First-principles data

r2SCAN predicts that Sr2Ca(PO4)2 (R-3m) has a ΔHf of -3.1 eV atom⁻¹.

r²SCAN+rVV10 predicts that SiTeS (P-1) has a ΔHf of -0.4 eV atom⁻¹.

r2SCAN predicts that Be3Al2Si6O18 beryl has a ΔHf of -3.1 eV atom⁻¹. In experiments on it, the formation enthalpy is -9007 kJ/mol (beryl, 298 K).

r2SCAN predicts that K2Ca4Si8O21 (P-1) has a ΔHf of -3.1 eV atom⁻¹.